Within DD-PBE0 on HSE06 geometries, N on O's site next to N on O's site in wurtzite ZnO (P63mc) (charge +1, spin 1/2, about C1 symmetry, nucleus: Zn with 3 O at 1.95 to 2.00 Å and 1 Zn at 2.57 Å, 5.25 Å from the atom with the most spin) (remark: this charge is never the stable one) is found to have a quadrupole coupling eQVzz/h of ⁶⁷Zn of 12.7 MHz and a net spin on the atom (in its Voronoi cell) of 0.021 electrons.